First-principles data

## PtCu(100) (C2/m), film thickness 14.6 Å
MEAM (force field) results
surface energy: 1.89 J/m²